DFT results

compound, symmetry, theory, calculated Eg (direct) [eV], calculated band gap with SOC [eV], mass per unit volume [g/cm^3], formation energy with respect to competing phases [meV atom⁻¹]
ScInS3, Cmc21, HSE06+D3, 2.75, 2.60, 3.80, 50